| Crystal | Symmetry | Theory | Result |
|---|---|---|---|
| Ag2PbSeTe2 | Cmc2_1 | DFT-LDA | density of electronic states g(E) within roughly 0.4 eV on either side of the Fermi level 0.566 states/eV per atom |
| YInOSe2 | P4/nmm | mTASK | calculated band-gap energy 1.61 eV |